First-principles data

We ran ωB97X-D3(BJ) on the gas-phase abstraction Sc(Me-amd)3 + OH → Sc(CH3NC(CH3)NCH2)(Me-amd)2 + H2O (Me-amd: N,N'-dimethylacetamidinate) and found that its partial atomic charge (Hirshfeld) on Sc in product 1 is 0.52 e, its interatomic distance R(O-H) of the newly created bond in the second product is 0.96 Å, its Mayer bond order between the newly bonded O and H atoms in the second product is 1.00 and its Hirshfeld charge of the oxygen atom in the second product is -0.33 e.